Zr on Ac's site in AcCl3 (space group P63/m) (in the growth that favours it most) was studied in r²SCAN+rVV10 with HSE06 band edges, where its defect formation enthalpy with the Fermi energy at midgap equals 1.10 eV.